Calculated properties

- zinc-blende GaP (F-43m), Bi on Ga's site: HSE06 hybrid DFT 0–0 transition energy for electron capture starting from charge state +1 1.23 eV, dFC (electron capture, initial charge state +1) 0.23 eV, mean phonon energy ħω for electron capture at q = +1 35 meV, classical energy barrier to non-radiative electron capture by the defect in charge state +1 1.06 eV, Eem (radiative e⁻ capture, initial charge +1) 0.99 eV, full width at half maximum of the emission band at 300 K for electron capture at charge +1 0.28 eV
- an SnS-type monolayer of SnGeTe2 (Ge and Te above, Sn and Te below), in a form that is relaxed from a start with the two planes slid opposite ways, and the metals close together between the chalcogens, on the polar form's lattice: r2SCAN+rVV10 (remark: not checked against measurements) total-energy difference E − E(polar) -0.48 meV per 4-atom cell
- tetragonal (P42/nmc) ZrO2 with Se on 1.56% of the anion sites, stress-free, Zr32O63Se cell: r2SCAN+rVV10 Bader charge of Se (average) -1.04 e
- gas-phase dissociation GaCl3(OMe2) → GaCl2(OMe2) + Cl: CCSD(T)//ωB97X-D3(BJ) (remark: not checked against measurements) bond dissociation energy (BDE) at 0 K 4.49 eV
- atomic H adsorbed on Si-terminated IrSi(011) (axes b < a < c) precovered with 2.5 Cl per nm², 1.57 nm² cell: rev-vdW-DF2 adsorbate net charge from Bader charge analysis -0.04 e, ΔWF on adsorption -0.03 eV, maximum harmonic vibrational wavenumber of the adsorbate 2105 cm-1
- cubic carbon (#227), substitutional S complexed with substitutional Be, charge -1, spin 1/2, about Cs symmetry, nucleus: C with 3 C at 1.51 to 1.55 Å and 1 S at 1.70 Å, 1.7 Å from the atom with the most spin, mean of 2 alike: HSE06 hybrid DFT ¹³C hyperfine tensor eigenvalue with the smallest absolute value 65.8 MHz, principal ¹³C hyperfine coupling constant of intermediate magnitude 67.1 MHz, ¹³C hyperfine principal value Azz (largest in magnitude) 79.3 MHz, core spin-polarisation contribution to the ¹³C Fermi contact term -1.91 MHz
- tetragonal molybdenum disilicide (#139), decohesion at a (001) layer of sulfur atoms substituting for silicon, C11b, S areal density 2.44 atoms/nm², i.e. 1 per 4 primitive cells of the cleavage plane, no net charge, cleavage between layers separated by 1.33 Å, symmetric Si termination: r2SCAN meta-GGA (remark: not checked against measurements) change in unrelaxed cleavage energy per S atom with respect to the pristine crystal -2.48 eV, peak tensile stress in unrelaxed cleavage 30.1 GPa, change in peak cohesive stress (σ_max − σ_max,pure)/σ_max,pure -14.9 %
- splitting of surface-bound NiCl2 into surface-bound NiCl and Cl on the Ni/Si-terminated (111) face of NiSi already carrying 3.5 N(CH3)2 adsorbates per square nanometer, in-plane cell area 1.16 nm²: harmonic transition-state theory on RPBE//rev-vdW-DF2 (remark: the layer rearranges into a higher form than its reference, and a lower one may exist) log10 of the reverse rate constant in s⁻¹ at 300 °C, per site at unit coverages -1.4, log10 of the unblocked reaction probability per gas-surface encounter at 300 °C (no blocking by the layer) 0.0
- Mg-Si co-doped h-BN-like AlN (8.33% Mg, 8.33% Si of cation sites), constrained to be planar, wz (0001) in-plane lattice, ε∥ = -1%, 1 SQS, Al40Mg4Si4N48: r2SCAN meta-GGA (remark: the same calculation in HSE06 missed its lab check) calculated band gap (counting any defect levels) 3.9 eV
- polar orthorhombic (Pca21) ZrO2 with Si on 3.12% of the cation sites and Sn on 3.12% of the cation sites, stress-free, one quasi-random Zr30SiSnO64 cell: r2SCAN+rVV10 cell volume normalized per cation site 33.87 Å3, avg. polar displacement of anions vs. ideal fluorite lattice sites 0.245 Å
- AlN (P63mc) with B on 2.78% of the Al sites (1.3×10²¹ cm⁻³), periodic array of neutral dopants, at the undoped r2SCAN lattice, no spin-orbit coupling: HSE06 on r2SCAN geometries (remark: not checked against measurements) v_doped/v_undoped (conduction band velocity, supercell folding corrected, at the filling level for one electron per dopant) 0.90, unfolded conduction-band spectral weight at the Fermi level expected for one electron per dopant 86 %, fraction of conduction-band weight on boron at the level one electron per dopant would fill to 4.5 %, fraction of the conduction band on the replaced host atom prior to doping, at the filling level for one electron per dopant 1.8 %
- freestanding (-111)-oriented monoclinic Hf0.5Zr0.5O2 (P21/c) thin film with a thickness of 6 cation layers, Hf and Zr in alternate planes, bare, doped with 1 Ce for Hf per 44 Å² cell, dopants in the second cation layer: r2SCAN on r2SCAN+rVV10 geometries (remark: the same calculation in r2SCAN+rVV10 missed its lab check) segregation energy of cerium relative to the middle of the film, negative if favourable -0.038 eV per Ce
- sapphire (alumina), Cd-for-Al substitution, charge +1, spin 1, about C3 symmetry, nucleus: Al with 6 O at 1.85 to 1.98 Å, 1.88 Å from the atom with the most spin, mean of 3 alike: PBEsol on HSE06 geometries quadrupole coupling constant CQ(²⁷Al) 1.74 MHz, Voronoi spin population of the atom 0.000 electrons
- H3O⁺-assisted Si–C bond cleavage by HF in the low-k organosilicate cluster model Si(OH)F2-CH3 in aqueous solution, associative mechanism, 3 additional explicit waters, preformed etchant complex at 1 mol/L: ωB97M-V/SMD//B3LYP-D4 (remark: this method missed its lab check) Gibbs energy of activation at 25 °C taken as the largest increase from the reactants or any preceding minimum 149.6 kJ/mol, log10 k (Eyring, per bond, k in s⁻¹, 25 °C, 1 M preassociated etchant) -13.4
- Si2Cl6 adsorbate on a substrate-free WS2 monolayer, molecular adsorption, coverage 0.72 nm⁻²: r2SCAN+rVV10 Q_Bader(adsorbate), net 0.00 e, adsorption-induced vacuum level shift -0.06 eV
- hydroxylated monoclinic ZrO2(-111), with 4.5 bridging OH per nm², surface O atom (bonded to Zr, and to Ga of the adsorbate; accepting an H bond from O; 0.3 Å above the adsorbate-free surface's top heavy atom) beside the adsorbed product of the step O-H* + GaMe3 → O-GaMe2* + CH4, coverage 0.75 per nm²: PBEsol ΔSCF on r2SCAN+rVV10 geometries (remark: its lab check passed, but had no case like this; the product may have lower forms) O 1s binding energy (referenced to the vacuum level of the adsorbate-free surface, calibrated to one measured line) 533.99 eV, ΔEB(O 1s) relative to the substrate line -0.84 eV